Within DD-RSH-CAM, interstitial Ti in Ga7AlAs8 (F-43m) (ordered phase of the alloy) (remark: a lower state may be missing; a further charge may be stable; this method missed its lab check) is found to have a highest stable charge state of 2 e and a lowest value of q among the stable charge states of 0.00 e.
Within r2SCAN with HSE06 band edges, Nb substituting for Pb in tetragonal perovskite PbTiO3 (remark: a further charge may be stable) is found to have a highest stable charge state of 3 e.